First-principles data

Ca<sub>3</sub>Bi<sub>2</sub>O (Cmcm) / r2SCAN+rVV10, with faces that a learned potential relaxed and DFT didn't / formation energy of a 5 nm particle, from slabs that a learned potential relaxed and DFT didn't: -1.552 eV per atom
HfNbC (Pnma) / r2SCAN, with faces that a learned potential relaxed and DFT didn't / formation energy of a 5 nm particle, from slabs that a learned potential relaxed and DFT didn't: -0.303 eV per atom
Cr<sub>3</sub>B<sub>4</sub> (Immm) / r2SCAN, with faces that a learned potential relaxed and DFT didn't / formation energy of a 5 nm particle, from slabs that a learned potential relaxed and DFT didn't: -0.188 eV per atom
BaIn<sub>2</sub>P<sub>2</sub> (P2<sub>1</sub>/m) / r2SCAN+rVV10, with faces that a learned potential relaxed and DFT didn't / formation energy of a 5 nm particle, from slabs that a learned potential relaxed and DFT didn't: -0.623 eV per atom
Dy<sub>3</sub>GaO<sub>6</sub> (Cmc2<sub>1</sub>) / r2SCAN, with faces that a learned potential relaxed and DFT didn't / formation energy of a 5 nm particle, from slabs that a learned potential relaxed and DFT didn't: -3.335 eV per atom
Ag<sub>2</sub>InTe<sub>3</sub> (Cc) / r2SCAN+rVV10, with faces that a learned potential relaxed and DFT didn't / formation energy of a 5 nm particle, from slabs that a learned potential relaxed and DFT didn't: -0.098 eV per atom
Cs<sub>3</sub>CoBr<sub>5</sub> (I4/mcm) / r2SCAN+rVV10, with faces that a learned potential relaxed and DFT didn't / formation energy of a 5 nm particle, from slabs that a learned potential relaxed and DFT didn't: -1.561 eV per atom
TiTa<sub>8</sub> (I4/mmm), face: (0 0 1) / r2SCAN+rVV10, with faces that a learned potential relaxed and DFT didn't / formation energy of a 5 nm particle, from slabs that a learned potential relaxed and DFT didn't: 0.413 eV per atom
Ta3AlB8 (P6/mmm) / r2SCAN, with faces that a learned potential relaxed and DFT didn't / formation energy of a 5 nm particle, from slabs that a learned potential relaxed and DFT didn't: -0.332 eV per atom
layered perovskite distrontium ruthenate (I4/mmm), face: (0 0 1) / r2SCAN, with faces that a learned potential relaxed and DFT didn't / formation energy of a 5 nm particle, from slabs that a learned potential relaxed and DFT didn't: -2.224 eV per atom
Ba<sub>2</sub>Mg<sub>3</sub>F<sub>10</sub> (C2/m) / r2SCAN+rVV10, with faces that a learned potential relaxed and DFT didn't / formation energy of a 5 nm particle, from slabs that a learned potential relaxed and DFT didn't: -3.958 eV per atom
MnNi<sub>7</sub>As<sub>2</sub> (I4/mmm) / r2SCAN, with faces that a learned potential relaxed and DFT didn't / formation energy of a 5 nm particle, from slabs that a learned potential relaxed and DFT didn't: -0.016 eV per atom
La<sub>4</sub>Ir<sub>6</sub>O<sub>19</sub> (I23) / r2SCAN, with faces that a learned potential relaxed and DFT didn't / formation energy of a 5 nm particle, from slabs that a learned potential relaxed and DFT didn't: -1.745 eV per atom
Sr3MgSi2O8 (C2/c) / r2SCAN+rVV10, with faces that a learned potential relaxed and DFT didn't / formation energy of a 5 nm particle, from slabs that a learned potential relaxed and DFT didn't: -3.195 eV per atom
ScTiSn (P4/nmm) / r2SCAN, with faces that a learned potential relaxed and DFT didn't / formation energy of a 5 nm particle, from slabs that a learned potential relaxed and DFT didn't: -0.334 eV per atom
PtSe (P4<sub>2</sub>/m), face: (0 0 1) / r2SCAN+rVV10, with faces that a learned potential relaxed and DFT didn't / formation energy of a 5 nm particle, from slabs that a learned potential relaxed and DFT didn't: -0.159 eV per atom
Bi5S7 (C2/m), face: (2 0 -1) / r2SCAN, with faces that a learned potential relaxed and DFT didn't / formation energy of a 5 nm particle, from slabs that a learned potential relaxed and DFT didn't: -0.264 eV per atom
Nb3Si (I-4) / r2SCAN, with faces that a learned potential relaxed and DFT didn't / formation energy of a 5 nm particle, from slabs that a learned potential relaxed and DFT didn't: -0.087 eV per atom
CeCu4Al8 (I4/mmm, No. 139), face: (0 0 1) / r2SCAN+rVV10, with faces that a learned potential relaxed and DFT didn't / formation energy of a 5 nm particle, from slabs that a learned potential relaxed and DFT didn't: -0.167 eV per atom
Ti<sub>2</sub>Si<sub>2</sub>O<sub>7</sub> (C2/m) / r2SCAN, with faces that a learned potential relaxed and DFT didn't / formation energy of a 5 nm particle, from slabs that a learned potential relaxed and DFT didn't: -2.938 eV per atom
Er<sub>4</sub>SiSe<sub>3</sub> (I4/mmm), face: (0 0 1) / r2SCAN+rVV10, with faces that a learned potential relaxed and DFT didn't / formation energy of a 5 nm particle, from slabs that a learned potential relaxed and DFT didn't: -1.639 eV per atom
Mn<sub>2</sub>Cr<sub>3</sub>O<sub>12</sub> (P2<sub>1</sub>/c) / r2SCAN+U, with faces that a learned potential relaxed and DFT didn't / formation energy of a 5 nm particle, from slabs that a learned potential relaxed and DFT didn't: -1.666 eV per atom
Ga<sub>2</sub>Si<sub>2</sub>O<sub>7</sub> (C2/c) / r2SCAN+rVV10, with faces that a learned potential relaxed and DFT didn't / formation energy of a 5 nm particle, from slabs that a learned potential relaxed and DFT didn't: -2.514 eV per atom
hexagonal niobium disilicide / r2SCAN, with faces that a learned potential relaxed and DFT didn't / formation energy of a 5 nm particle, from slabs that a learned potential relaxed and DFT didn't: -0.265 eV per atom